| Formula | Symmetry | Method | Formation energy [eV/atom] |
|---|---|---|---|
| RuIn3 | P42/mnm | vdW-DF2 | -0.06 |